Task: estimate the PBE0-D3(BJ)/SMD//B3LYP-D4 result for Ge–O bond cleavage in Ge(OH)3-OGe(OH)3 (GeO2 cluster model) by two HF molecules in aqueous solution (associative route in 1 M pre-associated etchant with 3 extra explicit solvent waters, an alternative to the lowest-lying route located) (remark: this method missed its lab check).
Answer: Gibbs energy barrier at 25 °C (largest rise from the reactants or any minimum reached first) 43.3 kJ/mol